crystal & space group & system & method & remark & result \\
\hline
LaTa3O9 & Pnma & interstitial O & r²SCAN with HSE06 band edges & - & (+1/+2) level relative to the valence band maximum 0.04 eV \\
WYN$_{3}$ & Pm, No. 6 & - & r2SCAN & - & root-mean-square displacement of yttrium atoms along a at 298 K 0.069 angstrom; √⟨u_b²⟩ of Y at 298 K 0.062 angstrom; r.m.s. amplitude of thermal vibration of Y along the c-axis at T = 298 K 0.070 angstrom; root-mean-square displacement of tungsten atoms along a at 298 K 0.069 angstrom; √⟨u_b²⟩ of W at 298 K 0.052 angstrom; r.m.s. amplitude of thermal vibration of W along the c-axis at T = 298 K 0.060 angstrom \\
Pd$_{2}$IrY$_{4}$ & R$\bar{3}$m, No. 166 & 193Ir Mössbauer effect & r2SCAN & - & QS(Ir) 0.50 mm/s; electric field gradient (EFG) V$_{zz}$ at iridium nuclei 3.21 ×10²¹ V/m²; η$_{Q}$(Ir) 0.00 \\
CeRbSeS & R3m, No. 160 & - & HSE06 & - & computed band gap E$_{g}$ 3.1 eV \\
BaSnSi3O9 & P-6c2 & Sn on Si's site, in the growth that favours it most & r²SCAN with HSE06 band edges & - & E$_{f}$(q = +1, E$_{F}$ = E$_{VBM}$) 0.80 eV \\
ε-silver vanadium oxide & - & substitutional F on the O site, site 4i at 0.18 0 0.02, in equilibrium with the phases into which the crystal would decompose & r²SCAN with HSE06 band edges & further charges may be stable & E$_{f}$(q = 0, E$_{F}$ = E$_{VBM}$) 0.37 eV \\
Pd$_{7}$MnSb$_{2}$As$_{2}$ & I4/mmm, No. 139 & - & r²SCAN+SOC & - & magnetocrystalline anisotropy constant -0.10 MJ/m³; E$_{MAE}$ -0.14 meV per magnetic atom \\
gallium nitride/In$_{0.3125}$Al$_{0.375}$Ga$_{0.3125}$N heterojunction, (0001) orientation, at the in-plane lattice constant of GaN & - & - & HSE06+SOC & the electron barrier from the first layer into the second missed its lab check & conduction-band offset (second layer minus the first layer) -0.463 eV \\
EuCaH$_{2}$Br$_{2}$ & P4mm, No. 99 & - & r²SCAN+SOC & - & magnetocrystalline anisotropy constant 0.71 MJ/m³; E$_{MAE}$ 0.54 meV per magnetic atom; μ₀H_a 2.7 T; dimensionless magnetic hardness (κ) 1.41; theoretical maximum energy product 89 kJ/m³ \\
chalcopyrite silver gallium telluride & - & vacant Ga site, in the growth that favours it most & r²SCAN+rVV10 with HSE06 band edges & - & E$_{f}$(q = 0, E$_{F}$ = E$_{VBM}$) 1.90 eV; E$_{f}$(q = -3, E$_{F}$ = E$_{VBM}$) 3.13 eV \\
SnGaCa & P6$_{3}$/mmc, No. 194 & positive charge carriers (holes) & HSE06+SOC & - & (S²σ/τ)_max at T = 600 K 1.8 ×10¹⁰ W/(m K² s); (S²σ/τ)_max at T = 900 K 2.6 ×10¹⁰ W/(m K² s) \\
ReCeRa$_{2}$O$_{6}$ & Fm$\bar{3}$m, No. 225 & - & r²SCAN+U shifted to the HSE06 gap & - & linear absorption coefficient (direct transitions, 589 nm) 32 per μm; ideal solar cell efficiency for a 0.5 μm thick absorber with direct absorption only 27.4 % \\
GaBeCuSe$_{3}$ & Cm, No. 8 & - & GW (G0W0@r²SCAN) & - & computed smallest direct gap 1.98 eV; computed E$_{g}$^SOC 1.96 eV; computed minimum direct band gap with spin-orbit coupling 1.96 eV \\
Ga$_{2}$PtIr & P4/mmm, No. 123 & 193Ir Mössbauer effect & r2SCAN & - & QS(Ir) 2.55 mm/s; electric field gradient (EFG) V$_{zz}$ at iridium nuclei 16.5 ×10²¹ V/m²; η$_{Q}$(Ir) 0.00 \\
YNb3S6 & P63/mcm & electrons & HSE06+SOC & - & thermopower at room temperature for a doping level of 1e+21 cm⁻³ -37 uV/K \\
C$_{16}$H$_{8}$F$_{2}$N$_{2}$O$_{2}$ & P2$_{1}$/c, No. 14 & - & r²SCAN+rVV10 shifted to the HSE06 gap & - & linear absorption coefficient (direct transitions, 589 nm) 0.42 per μm \\
Al$_{2}$InLa$_{5}$ & I4/mcm, No. 140 & - & r2SCAN & - & electric field gradient (EFG) V$_{zz}$ at indium nuclei -0.32 ×10²¹ V/m²; In quadrupolar coupling constant C$_{Q}$ (absolute value) 6.02 MHz; max. NQR freq. (In) 1.00 MHz; electric field gradient (EFG) V$_{zz}$ at aluminum nuclei 0.37 ×10²¹ V/m²; η$_{Q}$(Al) 0.19; Al quadrupolar coupling constant C$_{Q}$ (absolute value) 1.30 MHz \\
amorphous Ti1O1.22N0.52 on Si & - & - & r2SCAN & a learned potential made the glass; this method failed its lab check & density of the dielectric 3.604 g/cm³; optical permittivity of the dielectric 6.176 \\
Mg3Au4In & P4/mmm & - & r2SCAN & - & electric field gradient (EFG) V$_{zz}$ at gold nuclei 1.34 ×10²¹ V/m²; η$_{Q}$(Au) 0.27; Au quadrupolar coupling constant C$_{Q}$ (absolute value) 17.7 MHz; max. NQR freq. (Au) 8.97 MHz \\
3R-tantalum disulfide & - & - & r2SCAN & - & critical temperature for antiferromagnetic order 165 K; magnetic transition temperature from mean-field theory (MFT) 299 K; asymptotic Curie temperature 47 K \\
PtNiBi$_{2}$O$_{6}$ & R3, No. 146 & - & r²SCAN+U & - & one-dimensional r.m.s. amplitude of vibration of bismuth atoms at 0 K 0.031 angstrom; one-dimensional r.m.s. amplitude of vibration of nickel atoms at 0 K 0.039 angstrom; one-dimensional r.m.s. amplitude of vibration of platinum atoms at 0 K 0.026 angstrom; one-dimensional r.m.s. amplitude of vibration of oxygen atoms at 0 K 0.056 angstrom \\
ecandrewsite (zinc metatitanate) & - & substitutional Nb on the Ti site & r²SCAN with HSE06 band edges & - & (0/+1) level relative to the valence band maximum 4.13 eV; donor ionization energy (0/+1) 0.64 eV; acceptor ionization energy (−1/0) 4.25 eV; (−1/0) level's depth below the conduction band minimum 0.52 eV \\
AuTi$_{6}$Sb$_{2}$ & P$\bar{6}$2m, No. 189 & - & r2SCAN & - & electric field gradient (EFG) V$_{zz}$ at gold nuclei 15.7 ×10²¹ V/m²; η$_{Q}$(Au) 0.00; Au quadrupolar coupling constant C$_{Q}$ (absolute value) 208 MHz; max. NQR freq. (Au) 104 MHz \\
2H-barium nickelate & P6$_{3}$/mmc, No. 194 & substitutional Cl on the O site, in the growth that favours it most & r²SCAN with HSE06 band edges & further charges may be stable & E$_{f}$(q = +1, E$_{F}$ = E$_{VBM}$) 0.15 eV \\
Se2S & P21 & - & HSE06+SOC & - & σ/τ in the direction of maximum conductivity at zero doping and T = 900 K 3.2e-05 ×10¹⁸ per Ω m s; undoped conductivity-to-relaxation-time ratio in the second most conductive principal direction at 900 K 1.5e-05 ×10¹⁸ per Ω m s; relaxation-time-normalized conductivity at 900 K (undoped, third-highest principal value) 9.9e-06 ×10¹⁸ per Ω m s \\
AlGaSb$_{2}$ & R3m, No. 160 & Al self-interstitial, in the growth that favours it most & r²SCAN+rVV10 with HSE06 band edges & further charges may be stable & formation energy with the Fermi level at midgap 1.59 eV \\
Mn$_{3}$As & Cmcm, No. 63 & - & r2SCAN & - & F$_{vib}$(200 K) 8 meV atom⁻¹ \\
Sr$_{3}$Ba$_{3}$Sb$_{2}$N$_{2}$ & P6$_{3}$/mmc, No. 194 & positive charge carriers (holes) & r²SCAN+SOC & The undoped crystal's own electrons and holes change the coefficient by 10 μV/K or more up to 10¹⁸ per cm³ at 900 K, and the second set's often at heavier doping and lower temperature too. Those values hang on the gap, and on giving electrons and holes the same relaxation time. r2SCAN usually makes a gap too narrow. HSE06 gives these bands a gap of 1.25 eV & thermopower at room temperature for a doping level of 1e+21 cm⁻³ 45 uV/K \\
PtIrBa$_{2}$N & P4/mmm, No. 123 & - & r²SCAN+rVV10 & - & electric field gradient (EFG) V$_{zz}$ at iridium nuclei -68.1 ×10²¹ V/m²; η$_{Q}$(Ir) 0.00 \\
PtV$_{2}$Ge & P4/mmm, No. 123 & - & r2SCAN & - & electric field gradient (EFG) V$_{zz}$ at platinum nuclei -31.3 ×10²¹ V/m²; η$_{Q}$(Pt) 0.00 \\
V3Ni2Rh3 & Pmmm & - & r²SCAN+SOC & - & magnetocrystalline anisotropy constant 0.013 MJ/m³; E$_{MAE}$ 0.0084 meV per magnetic atom \\
CrPtNiO$_{6}$ & P$\bar{3}$1c, No. 163 & - & HSE06 & - & computed band gap E$_{g}$ 0.2 eV \\